Computed values

| Compound | Symmetry | Case | experimental value | Functional | Remark | Result |
|---|---|---|---|---|---|---|
| In5Sb3As2 | C2 | - | InAs0.4Sb0.6 (alloy, F-43m): optical gap = 0.1 eV (298 K, approximate composition of gap minimum; may be raised by Moss-Burstein shift, optical absorption) | HSE06 hybrid DFT | - | theoretical VBM–CBM gap 0.26 eV |
| MnFe4Al3 | P4/mmm | - | - | DFT-LDA | doubtful | orbital moment of the most magnetic element 0.020 Bohr magnetons; Hill-averaged Poisson ratio 0.257; longitudinal sound speed in the polycrystalline material 7.518 km s⁻¹; polycrystalline transverse sound velocity 4.298 km s⁻¹; ΘD (elastic) 642.5 K |
| KCaSn2O6 | Cmmm | - | - | DFT-LDA | doubtful: it includes the strain energy of another functional's geometry | formation enthalpy -2.04 eV/atom |
| Ag5BiO5 | C2/m | - | - | DFT (PBEsol) | - | mean atomic volume 14.2 Å^3/atom |
| Hf2Nb2WC5 | R3m | -0.8% biaxial strain in the (0001) plane | - | HSE06 hybrid DFT | - | density of electronic states g(E) within roughly 0.2 eV on either side of the Fermi level 0.203 states/eV per atom; energy difference ΔE with respect to the unstrained lattice 2.940 meV atom⁻¹; average in-plane stress (σxx + σyy)/2 (tensile > 0) -5.054 GPa |
| CaHfCl6 | R-3 | - | - | DFT (PBEsol) | - | single-crystal elastic constant C33 35.29 GPa; single-crystal elastic constant C44 17.64 GPa; Hill-averaged Poisson ratio 0.202; longitudinal sound speed in the polycrystalline material 3.022 km s⁻¹; polycrystalline transverse sound velocity 1.847 km s⁻¹; ΘD (elastic) 204.2 K |
| CsKInBi | R3m | at 1.5 GPa | - | AK13 | - | conduction-band effective mass 0.55 m₀ |
| Ru2PO5 | I41/amd | on the lattice of Fe2PO5 | - | WC | - | density of electronic states g(E) within roughly 0.4 eV on either side of the Fermi level 0.185 states/eV per atom |
| In3Al2N2P3 | R3m | -1% (0001) biaxial strain | - | GAM | - | mean atomic volume 19.5 Å^3/atom |
| Y6As2SbBi3 | C2/m | -3% uniaxial strain parallel to [100] | - | r2SCAN meta-GGA | - | distance from arsenic to the furthest atom in its first coordination sphere 2.991 angstrom; average transverse strain 0.548 % |
| TiZnAl | P63/mmc | - | - | r2SCAN meta-GGA | - | Hill shear modulus 90.04 GPa; modulus of elasticity (Hill average) 215.8 GPa; single-crystal elastic constant C11 242.5 GPa; single-crystal elastic constant C12 69.01 GPa; single-crystal elastic constant C13 62.36 GPa; single-crystal elastic constant C33 205.7 GPa |
| TiCu3Al8 | C222 | - | - | TM | - | theoretical VBM–CBM gap 0.00 eV |
| Hf2ZrTiO8 | P-42m | - | - | r2SCAN meta-GGA | - | theoretical VBM–CBM gap 3.84 eV |
| YbNi2As2 | I4/mmm | -1% (100) biaxial strain | - | HSE06 hybrid DFT | - | mean atomic volume 15.8 Å^3/atom |
| RbKSc2Sb2O | I4mm | - | - | BEEF-vdW | - | formation enthalpy -1.35 eV/atom |
| Co2Ir3Al4 | Pmmm | parallel spins | - | v2-sregTM | - | max. atomic spin moment ms 1.917 Bohr magnetons |
| Mg4Rh2CoAu | R-3m | - | - | SevenNet-0 (machine-learned potential) | - | mean atomic volume 15.5 Å^3/atom |
| ScPd2Li | Fm-3m | - | - | r2SCAN meta-GGA | - | density of electronic states g(E) within roughly 0.2 eV on either side of the Fermi level 0.471 states/eV per atom; average vF 5.656 10⁵ m/s |
| V5RhGa2 | P-4m2 | - | - | DFT (PBEsol) | - | density of electronic states g(E) within roughly 0.2 eV on either side of the Fermi level 0.688 states/eV per atom |
| Zr2PdMn3Al2 | P3m1 | -0.8% (10-10) biaxial strain | - | r2SCAN meta-GGA | doubtful | energy difference ΔE with respect to the unstrained lattice 1.424 meV atom⁻¹; average in-plane stress (σxx + σyy)/2 (tensile > 0) -1.623 GPa |
| L12 FePd3 | - | ferromagnetic order | FePd3 (Pm-3m): band gap = 0 eV (a metal, no gap) | MS1 | - | theoretical VBM–CBM gap 0.00 eV |
| C4H3BrN2 | P21/c | P = 1 GPa | - | HSE06+D3(BJ) | - | conduction-band effective mass 4.83 m₀ |
| Co2IrAl4 | R-3m | - | - | r2SCAN meta-GGA | - | bulk modulus B 169 GPa |
| Re2SSeTe2 | P3m1 | - | - | r²SCAN+SOC | - | theoretical VBM–CBM gap 0.00 eV |
| TaNb3W2Mo6 | Immm | P = 3 GPa | - | r2SCAN meta-GGA | - | theoretical VBM–CBM gap 0.00 eV |
| Ta2Cr3C2N3 | P3m1 | -2.25% biaxial strain in the (0001) plane, other dimensions held | - | rSCAN | - | density of electronic states g(E) within roughly 0.2 eV on either side of the Fermi level 0.220 states/eV per atom |
| InGa5Al2As8 | C2 | P = 3 GPa | - | r2SCAN meta-GGA | - | hole effective mass (harmonic mean over directions) 0.177 m₀ |
| Sr2TaO4 | I4/mmm | -1.5% uniaxial strain along [100] | - | PET-MAD-S 1.6 (machine-learned potential) | - | mean atomic volume 14.4 Å^3/atom |
| NdBi2O4Cl | P4/mmm | - | - | BEEF-vdW | - | net magnetization 0.37 μB/atom |
| GaBN2 | P-4m2 | -1% uniaxial strain parallel to [110] | - | HSE06 hybrid DFT | - | a-axis length 2.805 angstrom; unit-cell parameter c 4.218 angstrom; crystal density 5.430 g/cm³; mean distance to the closest neighbouring atom 1.700 angstrom; smallest first-neighbour distance of nitrogen 1.636 angstrom; distance from nitrogen to the furthest atom in its first coordination sphere 1.636 angstrom |
| In2Zn2O5 | P-3m1 | - | In2Zn2O5 (phase not stated): band gap = 2.9 eV (3.6e+20 carriers per cm³) | evGW0@r²SCAN | - | theoretical VBM–CBM gap 2.44 eV |
| CoGaGe | P4/nmm | - | - | MACE-MPA-0 (machine-learned potential) | - | frequency of the lowest Γ-point optical mode (negative values denote imaginary frequencies) 105.6 cm-1 |